HSE06+BSE predicts that SeOH2 (space group Pca21) (at 3 GPa) has an index of refraction n at a wavelength of 589 nm accounting for electron-hole attraction of 2.404. HSE06+BSE predicts that Ba2LaO6Sb (space group Fm-3m) (in the Ba2DySbO6 lattice) has an index of refraction n at a wavelength of 589 nm accounting for electron-hole attraction of 2.061.